Calculated properties

At the HSE06 on r²SCAN geometries level, an O atom (bonded to 2 Ga and 1 Zn; 2.99 Å from the defect) at an O vacancy with one H 2.2 Å away (charge -1; as H on metal; the missing O was bonded to 1 Ga and 3 Zn; the metals nearest to the vacant site are Ga at 1.5 Å, Zn at 1.7 Å, Zn at 1.8 Å, Zn at 2.0 Å and Ga at 3.3 Å) in amorphous ternary oxide containing gallium and zinc in a mole ratio of 1 to 1 (remark: such values missed their lab check; a learned potential made the glass; metals trap two of the electrons) shows an oxygen-17 quadrupolar coupling C_Q of 4.36 MHz.

At the harmonic transition-state theory on optB88-vdW//rev-vdW-DF2 level, the reaction Rh(hfac)(CO)2* + O* → Rh(CF3C(O)CC(CF3)O)(CO)2* + OH* on Rh(100) (hfac: hexafluoroacetylacetonate) (remark: the same calculation in rev-vdW-DF2 missed its lab check on barriers; the barrier may be too low, as DFT didn't follow the whole path) shows a log10 k_fwd (s⁻¹ per site, unit coverages) at 200 °C of 0.7, a log10 k_fwd (s⁻¹ per site, unit coverages) at 300 °C of 2.8, a log10 k_fwd (s⁻¹ per site, unit coverages) at 400 °C of 4.2 and a log10 of the backward rate constant in site⁻¹ s⁻¹ at 300 °C and unit coverages of 4.9.

According to ωB97X-D3(BJ), the complex formed between Al(CH3)3 and CF3 prior to the gas-phase abstraction yielding Al(CH2)(CH3)2 and CHF3 (spin-1/2 state) has an entropy relative to the separated reactants at 298 K and 1 bar of -144.2 J/(mol K), an Al···C separation in the additional bonding contact between the reactants of 2.62 Å, a MBO of the extra Al–C bond between the two reactants of 0.16, a Hirshfeld group charge Q of the atoms originating from the first reactant of -0.16 e and a Nα − Nβ on the first reactant fragment of 0.14.

At the TASK on r²SCAN+rVV10 geometries level, 2H-phase MoS2 (P63/mmc) with 1% Cl-for-S substitution (dopant concentration 3.7×10²⁰ cm⁻³) (bulk layered crystal, periodic neutral dopants, undoped r2SCAN+rVV10 lattice, site symmetry m, no SOC) (remark: not checked against measurements; another form is close in energy, and other methods may prefer it) shows an energy of the conduction valley at K relative to the valley between Γ and K (undoped host) of -0.072 eV.

At the LAK on r²SCAN geometries level, F-43m GaAs containing 6.9×10²⁰ cm⁻³ of Pb_Ga defects (3.12% of Ga sites) (periodic dopants in charge state q = 0, undoped lattice parameters from r2SCAN, w/o SOC) (remark: not checked against measurements; its carriers are neither clearly free nor bound; the conduction band edge is ill-defined) shows a doping-induced shift of the lowest level of the split conduction band edge (minority spin) of -0.229 eV, a spectral weight carried by the lowest level split from the bottom of the conduction band, for minority spin of 31 %, a ΔE_CBM (doped − undoped, 2nd-lowest sublevel, minority spin) of 0.024 eV and a spectral weight of the next-to-lowest minority-spin level formed by the splitting of the bottom of the conduction band of 67 %.

At the DFT-PBEsol level, antipolar orthorhombic (Pbca) Hf0.5Zr0.5O2 with Sr on 3.12% of the cation sites and compensating vacancies on 1.56% of the O sites (clamped to the polar phase's (111) plane at +2% biaxial strain, in its own lowest orientation, one quasi-random Zr16Hf15SrO63 cell) (remark: not checked against measurements) shows a shortest pseudocubic lattice parameter of 5.075 Å, an intermediate pseudocubic lattice parameter of 5.121 Å and a longest pseudocubic lattice parameter of 5.292 Å.

According to BEEF-vdW on rev-vdW-DF2 geometries, an ordered monolayer of the carboxylic acid C8H8O2 (R-COOH → RCOO* + ½ H2, R = benzyl) on bare Mo(110) substrate (surface density 4.09 molecules per nm², 2 in each cell) (remark: not checked against measurements; a carboxylate has bent over, and binds through its carbon too) has a SAM formation energy per molecule vs the unfunctionalized surface and gas-phase precursor (negative if exothermic) of -2.09 eV.

At the B3LYP-D4/C-PCM level, the aqueous cleavage of the Ti-O bond of TiF3-OSi(OH)3 (a cluster model of a silicate of Ti) by HCl (3 further explicit waters, etchant at 1 mol/L, its parts already together, a path on which the metal first binds the new group) (remark: this method missed its lab check; rough, as its top isn't a saddle; the metal has fewer neighbors than in many solids, so may react far more easily than its film; the metal may hold too few waters; ωB97M-V's barriers on metals are below measured ones; forms with a further bridge, which can be much lower, were left out) shows a Gibbs free energy rise ΔG (25 °C, between the two barrier-defining points of ωB97M-V) of 35.5 kJ mol⁻¹.

According to DFT-r2SCAN, an O atom (bonded to 2 In and 2 Ga; 3.98 Å from the defect) at interstitial H (charge -1; as H on metal; nearest metals Ga at 1.7 Å, In at 2.1 Å, In at 2.1 Å, In at 2.9 Å and Ga at 3.2 Å) in amorphous In-Ga-Zn oxide (In:Ga:Zn = 3:2:1) (remark: such values missed their lab check; a learned potential made the glass; usually not the lowest form at this charge) has an oxygen-17 quadrupolar coupling C_Q of -3.27 MHz and an asymmetry parameter η of the electric field gradient tensor of 0.26.

According to ωB97M-V/SMD//B3LYP-D4 with no outer waters, the aqueous equilibrium [Pb(H2PO4)(H2O)4]⁺ + H2PO4⁻ ⇌ [Pb(H2PO4)2(H2O)3] + H2O (ligand, in any protonation state: phosphate) (remark: this method missed its lab check; the method's mean absolute error on like measurements is 9.3 log units) has a decadic logarithm of the complexation constant at 25 °C of 7.1 and a standard molar Gibbs energy of reaction at 25 °C of -40.6 kJ mol⁻¹.

At the PBEsol ΔSCF on r²SCAN+rVV10 geometries level, a Ga atom (bonded to 3 I, and to O of the surface) of intact adsorbed GaI3 on α-cristobalite SiO2(101) with 4.9 single silanols per nm² (coverage 0.61 per nm²) (remark: its lab check passed, but had no case like this; its calibration, in a metal, may not carry over) shows a Ga 2p3/2 core ionization energy (relative to the vacuum level of the surface with no adsorbate, calibrated using one experimental peak) of 1123.96 eV.

At the HSE06-D3(BJ)//r²SCAN+rVV10 level, the etch step (*Ge)SiF3 + H2O(g) → *GeH + SiF3(OH)(g) (H2O breaking the last Si-Ge back bond) on H-Ge(111) surface with each top Ge atom singly terminated (1.25 nm² slab model) (remark: its k-points omit Γ, so the gap may be too wide) shows a lowest unoccupied energy level of the slab relative to vacuum after the reaction step and removal of any gaseous product of -3.05 eV.

At the RPBE on rescaled r²SCAN geometries level, brittle cleavage along a (111) sheet of Sn solutes occupying Cu lattice sites in cubic Cu (space group Fm-3m) (Γ_Sn = 9.04 nm⁻² (1 per 2 primitive 2D cells), cell charge q = 0, cleaved between atomic planes spaced by 2.06 Å) (remark: the same calculation in r2SCAN missed its lab check; the guests by themselves already part the crystal) shows a change in relaxed work of separation per Sn atom (bulk-to-surface segregation energy, negative if embrittling) of -1.03 eV and a relaxed (W_sep − W_sep,pure)/W_sep,pure of -63.8 %.

At the LC-ωPBE-D3(BJ)/SMD//B3LYP-D4 level, the aqueous cleavage of the Si-Ge bond of Si(OH)3-Ge(GeH3)3 (a cluster model of SiGe) by water (3 further explicit waters, in pure water, associative path) (remark: this method missed its lab check) shows a G_rel of intermediate 3 (bond cleaved, new substituent on the central atom, 25 °C, zero at isolated reactants) of 56.0 kJ mol⁻¹, a fourth transition-state free energy with respect to infinitely separated reactants (hydrogen transfer, 25 °C) of 54.4 kJ mol⁻¹ and a Gibbs free energy change from the separated reactants to the product complex at 25 °C of -72.8 kJ mol⁻¹.

According to r²SCAN ΔSCF, an amorphous ternary oxide containing indium and gallium in a mole ratio of 3 to 1 (defect-free, melt-quenched sample 6) (remark: such values missed their lab check; a learned potential made the glass) has a change in the mean O 1s − In 3d binding energy difference relative to crystalline In2O3 of -0.05 eV and an offset of the mean oxygen 1s minus gallium 2p binding-energy difference from the crystalline beta-Ga2O3 value of -0.51 eV.

According to r²SCAN on r²SCAN+rVV10 geometries, a slab model of the orthorhombic Pca21 ZrO2 (001) surface (free-standing, 6 cation layers) (polar axis c, 1×2 cell, with 2 × (OH⁻ added on the positive face and H⁺ added on the negative face), doped with 1 N for O and 1 F for O per 53 Å² cell, dopants in the outermost cation layer at the polarization's negative face) (remark: the same calculation in r2SCAN+rVV10 missed its lab check) has a dopant segregation energy ΔE_seg from the middle of the film (negative when favoured) of -1.515 eV per N.